DFT results

CuCoGaF6 (P-31c) / r2SCAN+U (remark: elastically unstable) / elastic tensor component C11: 119 GPa / elastic tensor component C12: 78.5 GPa / elastic tensor component C13: 49.5 GPa / elastic tensor component C33: 68.9 GPa / elastic tensor component C44: -1.7 GPa / elastic tensor component C15: 0.0 GPa
BaYIn2 (#123) / r²SCAN / DOS at EF: 0.62 per eV per atom
Nb3VS6 (#182) / r²SCAN / max. atomic-sphere spin moment ms: 1.80 Bohr magnetons / mean spin-splitting energy over the uppermost 1 eV of the occupied bands: 0.004 eV / average spin splitting within 1 eV above the conduction band minimum: 0.007 eV / highest degree of spin polarisation of an electric current: 0.0 % / energy difference E_non-AM − EAM between the most stable non-altermagnetic and altermagnetic orders: 1.4 meV per magnetic atom
CeSi3N5 (#19) / r²SCAN / shortest Si–N bond length: 1.68 Å / shortest Ce–N bond length: 2.40 Å
Sr2FeHfO6 (#123) / r2SCAN+U / absorption cross section per unit volume of a small sphere in water from 400 to 700 nm: 8.2 μm²/μm³ / absorption cross section per unit volume of a small sphere in water from 700 to 1350 nm: 8.6 μm²/μm³
Rb2CaThTe4 (#10) / r2SCAN+rVV10 / magnitude of e²qQ/h at the Th site: 990 MHz / highest ν_NQR(Th): 282 MHz
C12H14I6N2 (#2) / r2SCAN + spin-orbit coupling / spin splitting of the valence band: 0.00 meV / linear-in-k valence-band spin-splitting parameter: 0.00 eV Å / spin splitting ΔCB: 0.00 meV / conduction-band spin-splitting coefficient α: 0.00 eV Å
K4Y3ScO8 (#166) / r²SCAN / mean atomic volume: 15.4 Å3/atom
Li8Ta2O9 (#2) / r2SCAN shifted to the HSE06 gap / refractive index approximately perpendicular to (001) at a wavelength of 589 nm: 1.87 / principal refractive index at 589 nm (5° from a): 1.89 / refractive index at 589 nm nearly normal to the ac plane: 1.90
AgRh2Se4 (#227) / r²SCAN / CIE 1976 lightness: 71 / CIE a*: -1 / CIELAB b* (+ yellow, − blue): -5 / chroma (C*ab): 5
Ga2PoSe2 (#109) / r2SCAN+rVV10 / Vzz at the Ga nucleus: -4.51 ×10²¹ V/m² / gallium electric field gradient (EFG) asymmetry parameter: 0.36 / magnitude of e²qQ/h at the Ga site: 18.6 MHz / highest ν_NQR(Ga): 9.52 MHz / Vzz at the Po nucleus: -127 ×10²¹ V/m² / polonium electric field gradient (EFG) asymmetry parameter: 0.24
Hf2Zr7Rh2 (#12) / r²SCAN / electronic density of states N(EF) with SO coupling: 1.20 per eV per atom / cohesive energy with SOC: 5.84 eV atom⁻¹
BaCaPt2As2 (P-3m1) / r²SCAN / mean atomic volume: 23.6 Å3/atom
Ni4Ge3Te (#25) / r²SCAN / electronic density of states N(EF) with SO coupling: 0.62 per eV per atom
Rb3Sm2TmTe6 (#12) / r2SCAN+rVV10 / electron density-of-states effective mass: 1.3 m0 / CB effective density of states at 300 K: 3.9e+19 cm⁻³ / energy offset of the second conduction band from the first: 0.19 eV / effective mass (holes): 0.53 m0 / DOS effective mass m*_DOS (holes): 1.0 m0 / Nv at 300 K: 2.6e+19 cm⁻³
KPbCrCl6 (#149) / r2SCAN+U+rVV10 / Vzz at the K nucleus: -0.27 ×10²¹ V/m² / potassium electric field gradient (EFG) asymmetry parameter: 0.00 / magnitude of e²qQ/h at the K site: 0.390 MHz / highest ν_NQR(K): 0.195 MHz / Vzz at the Pb nucleus: 10.9 ×10²¹ V/m² / lead electric field gradient (EFG) asymmetry parameter: 0.01
Mg2Pt2Zn3 (#12) / r²SCAN / CIE 1976 lightness: 88 / CIE a*: -1 / CIELAB b* (+ yellow, − blue): 14 / chroma (C*ab): 14
Ba2Cr3As2O2 (#139) / r²SCAN / magnitude of e²qQ/h at the As site: 16.7 MHz / highest ν_NQR(As): 8.34 MHz / Vzz at the O nucleus: 5.71 ×10²¹ V/m² / oxygen electric field gradient (EFG) asymmetry parameter: 0.76 / magnitude of e²qQ/h at the O site: 3.53 MHz / highest ν_NQR(O): 0.972 MHz
PrSi2P6 (#36) / r2SCAN shifted to the HSE06 gap (remark: 4f levels left out) / theoretical blueshift of the absorption onset from the bandgap: 0.36 eV / direct-transition absorption onset at α = 10 × 10⁴ cm⁻¹: 2.44 eV / α_direct at λ = 589 nm: 2.8 per μm / η_max of an ideal 0.5 μm thick solar cell (direct transitions only): 25.0 %
Ba2Sr(PO4)2 (R-3m) / r²SCAN / modulus of rigidity (G): 39.0 GPa / Young modulus: 101 GPa / Poisson's ratio ν: 0.30 / ρ: 4.97 g/cc / K: 83.3 GPa / A^U: 0.36
Ag2In5 (#139) / r²SCAN / optical dielectric constant (real part, 633 nm): -38 / imaginary part of the dielectric function at 633 nm: 15
L12 zirconium trialuminide (#221) / r²SCAN / CIE 1976 lightness: 73 / CIE a*: 2 / CIELAB b* (+ yellow, − blue): -3 / chroma (C*ab): 4
LiTaN2 (C2/c) / r²SCAN / mean Li Bader volume: 3.0 Å3 / mean Ta Bader volume: 9.6 Å3 / mean N Bader volume: 14.1 Å3
MnCuAu5 (#123) / r²SCAN / DOS at EF: 0.23 per eV per atom
RbNb3O8 (Pmmn) / r²SCAN / mean Bader effective charge QB of Rb: 0.90 e / mean Bader effective charge QB of Nb: 2.83 e / mean Bader effective charge QB of O: -1.17 e
Na2HgO2 (#139) / r²SCAN / K/G: 2.06 / vl: 3.72 km/s / sound velocity vT (shear mode): 2.02 km/s / average sound velocity: 2.25 km/s / Debye temperature: 270 K / lower limit of lattice thermal conductivity: 0.70 W/mK
Sc3Co8Zn (#160) / r²SCAN / saturation magnetic polarisation Js: 0.76 T / spin polarisation P(EF): -54 %
C8H10BaN2O7 (C2/c) / r2SCAN+rVV10 / magnitude of e²qQ/h at the N site: 4.11 MHz / highest ν_NQR(N): 3.17 MHz
AgZnGaSe3 (#8) / r2SCAN+rVV10 / K/G: 2.96 / vl: 4.04 km/s / sound velocity vT (shear mode): 1.95 km/s / average sound velocity: 2.19 km/s / Debye temperature: 226 K / lower limit of lattice thermal conductivity: 0.53 W/mK
MgGaSi (#62) / r²SCAN / CIE 1976 lightness: 83 / CIE a*: 2 / CIELAB b* (+ yellow, − blue): -6 / chroma (C*ab): 6
LaAgAl2Si (#107) / r²SCAN / mean Bader effective charge QB of La: 1.45 e / mean Bader effective charge QB of Ag: -1.99 e / mean Bader effective charge QB of Al: 1.25 e / mean Bader effective charge QB of Si: -1.96 e
Ca3Si8P14 (#14) / r²SCAN / mean Ca Bader volume: 14.9 Å3 / mean Si Bader volume: 10.1 Å3 / mean P Bader volume: 27.9 Å3